Simulation summary

cubic Mo(110)/trigonal SrMg₂Sb₂(101̄1) stack, lattice match 2 by r2SCAN+rVV10 (remark: this method failed a lab check: work of separation) → work of separation 1.69 J/m²